Calculated properties

Calculations on dysprosium ruthenium silicide (Dy₂RuSi₂) [C2/m] with r²SCAN yield a heat of formation of -0.93 eV per atom.

With r²SCAN, we obtain for intermetallic Zr₅Ga₆ [Cmmm] a heat of formation of -0.69 eV per atom.